Crystal & Space group & Method & Remark & ΔH$_{mix}$ relative to VW (Pm-3m) and VFe (Pm-3m) [meV atom⁻¹] \\
\hline
V$_4$Fe$_3$W & Im-3m & SCAN & doubtful: it includes the strain energy of another functional's geometry & 25.18 \\